With GGA-PBEsol, we obtain for PbCd6S7 (R3m) (remark: doubtful) a harmonic mean of the directional hole effective masses of 0.481 mₑ.

With AM05, we obtain for HgPtF6 (R-3) (remark: doubtful) a harmonic mean of the directional hole effective masses of 3.250 mₑ.